crystal, symmetry, system, theory, total energy with respect to the Cm configuration with 39% unlike-atom pairs [meV/atom]
monoclinic ordered SrMgZn₀.₅Hg₁.₅Si₂, Cm, "50% unlike-species pairs, Cm ordering", GGA-PBEsol, 1.876